Calculated properties

Formula & Space group & Case & Method & E_vac − EF [eV] \\
\hline
NiAgAl2 intermetallic & C2/m, no. 12 & (010) face, 7.1 Å film & PBE & 4.41 \\
titanium molybdenum silicide (TiMoSi4) & F222, no. 22 & (110) face, 4.1 Å film & PBE & 4.11 \\